DFT results

A Ti monovacancy in rutile (TiO2) (charge 0, spin 1, about C1 symmetry, nucleus: Ti with 6 O at 1.80 to 2.06 Å, 4.04 Å from the atom with the most spin) was studied in DD-PBE0 on HSE06 geometries (remark: the state is in doubt; the sign means little, as η is near 1), where its ⁴⁷Ti quadrupolar coupling constant equals -23.5 MHz. A Ti atom occupying a Hf lattice site in monoclinic HfO2 (#14) (charge +1, spin 1/2, about C1 symmetry, nucleus: Ti with 7 O at 1.88 to 2.24 Å, part of the defect, 2.07 Å from the atom with the most spin) was studied in PBEsol on HSE06 geometries (remark: not checked against measurements), where its ⁴⁷Ti quadrupolar coupling constant equals 11.9 MHz.